Formula  Symmetry  System  Theory  Result  expt.
PtAg8  I4/mmm  -  DFT (PBEsol)  bulk elastic modulus 133 GPa  -
TaTiSi₂P₂  #99  -  r2SCAN meta-GGA  ρλ along the c-axis 54.12 10⁻¹⁶ Ω m²  -
La₂PdNiSb₂  #187  -  r2SCAN meta-GGA  mean density of states in a window of roughly ±0.2 eV centred on EF 0.407 states/eV per atom; ħω_p (directional average) 1.569 eV; basal-plane Drude plasma energy ħω_p 1.845 eV; c-axis unscreened plasma energy 0.755 eV; product of resistivity and electron mean free path, averaged over directions 75.23 10⁻¹⁶ Ω m²; ρλ figure of merit for basal-plane transport 56.95 10⁻¹⁶ Ω m²  -
RhPtNi₂Ge₂  #99  -  DFT-LDA  mean density of states in a window of roughly ±0.2 eV centred on EF 0.434 states/eV per atom  -
CaReF₆  #148  (112̄0) biaxial strain, ε∥ = +2%, ε⊥ = 0  HSE06 hybrid DFT  largest atomic spin magnetic moment 1.820 μB; energy relative to the unstrained structure 3.340 meV atom⁻¹; direction-averaged in-plane stress σip (positive for tension) 1.996 GPa  -
La₂O₂Te  #139  -  r2SCAN meta-GGA  a-axis length 4.128 Å; unit cell dimension c 13.14 Å; density ρ 6.486 g/cm3; average distance from each atom to its closest neighbor 2.626 Å; minimum distance from Te to its nearest neighbors 3.591 Å; maximum first-shell bond length around tellurium 4.481 Å  a = 4.12, c = 13.1 Å (tetragonal)
Ag2PbSe2Te  Cmc21  -  DFT-LDA  formation energy per atom -0.04 eV/atom  -
In₂AlP₂Bi  #164  -  MS0  formation energy per atom -0.07 eV/atom  -